{"compound": "bare a-InGaZnO4", "system": "surface Zn atom (bonded to 3 O, and to O of the adsorbate; 1.6 Å below the adsorbate-free surface's top heavy atom) beside intact adsorbed MeOH, coverage = 0.86/nm2", "method": "PBEsol ΔSCF on r²SCAN+rVV10 geometries", "remark": "its lab check passed, but had no case like this; one small patch, and a learned potential made the glass; its calibration, in a metal, may not carry over", "core-level Zn 2p3/2 binding energy (from the vacuum level of the adsorbate-free surface, calibrated to one measured line) [eV]": 1027.35}
{"compound": "adsorbate-free wurtzite-type ZnO(10-10)", "system": "surface Zn atom (bonded to 3 O, and to Cl of the adsorbate; level with the adsorbate-free surface's top heavy atom; one of 3 alike) beside the adsorbed product of the step MoO2Cl* → MoO2* + Cl* (earlier: MoO2Cl2 dissociates at its bond to Cl), coverage = 0.75/nm2", "method": "PBEsol ΔSCF on r²SCAN+rVV10 geometries", "remark": "its lab check passed, but had no case like this; its calibration, in a metal, may not carry over; the product may have lower forms", "core-level Zn 2p3/2 binding energy (from the vacuum level of the adsorbate-free surface, calibrated to one measured line) [eV]": 1026.62}